First-principles data

HSE06 predicts that orthorhombic Pb1 S3 Se1 Sn3 in Pmmm (remark: doubtful: it includes the strain energy of another functional's geometry) has an energy of mixing from Pb4S3Se and Sn4S3Se in the Pmmm structure of -1.047 meV/atom.